First-principles data

Ag3CuS8Si2Zn2 (P1), under uniaxial strain of +2% in the [010] direction | HSE | calculated direct band gap: 2.537 eV
YF3 (P63/mmc) | GGA-PBEsol | calculated direct band gap: 7.599 eV
BaLi4Sb2 (R-3m) | AM05+SOC | calculated direct band gap: 0.885 eV
ordered AgCd0.5Zn1.5GaS4 (P1), at 2 GPa | HSE | calculated direct band gap: 2.761 eV
GeO3Ti (P4mm), at 12 GPa | r²SCAN | calculated direct band gap: 2.650 eV
AgCrLiO4 (I-4), under uniaxial strain of +2.4% in the [001] direction | r²SCAN | calculated direct band gap: 1.849 eV
hafnium germanate (I4_1/amd) | HSE | calculated direct band gap: 6.293 eV
K6AsBi (P-6m2), +0.5% biaxial strain in the (10-10) plane | SCAN+rVV10 | calculated direct band gap: 0.399 eV